Crystal  Case  Theory  Remark  E_seg vs. substitutional solute in bulk Mo (E_seg < 0: segregation favored) [eV]
Ar at a Σ17(530)[001] STGB of bcc Mo  replacing Mo at the most compressed boundary site, coverage of one solute atom per 0.87 nm²  r2SCAN  this method missed its lab check  -1.25